Crystal	Case	Theory	Remark	Q_Bader of Ru (ground state) [e]	QTAIM charge of Ru in the presence of the core hole, including the hole's charge [e]
clean (0001) surface of ruthenium	surface Ru atom (bonded to 9 Ru, and to C of the adsorbate; level with the adsorbate-free surface's top heavy atom; one of 3 alike) beside reacted SiMe3(OEt) (split into C4H11OSi (on Ru) and CH3 (on Ru)), coverage 0.99 per nm²	r²SCAN on r²SCAN+rVV10 geometries	other products may be lower	0.06	-0.23
bare RuAl (110) substrate	surface Ru atom (bonded to H, 6 Al and 4 Ru; level with the adsorbate-free surface's top heavy atom) beside reacted SiH2I2 (split into SiH (on Ru), H (on Ru), I (on Ru) and I (on Al and Ru)), coverage 1.00 per nm²	r²SCAN on r²SCAN+rVV10 geometries	other products may be lower	-1.61	-1.48